DD-PBE0 on HSE06 geometries gives an In-vacancy complex (In_Si–V_Si) in Si (silicon) (charge 0, spin 1/2, about C2h symmetry, nucleus: Si with 4 Si at 2.35 to 2.36 Å, 3.91 Å from the atom with the most spin, mean of 4 alike) (remark: sensitive to the k-mesh; the isotropic part lacks core polarization) an isotropic hyperfine constant a(²⁹Si) of -8.47 MHz and an anisotropic part b of the silicon-29 hyperfine interaction (where A∥ = a + 2b) of -2.75 MHz.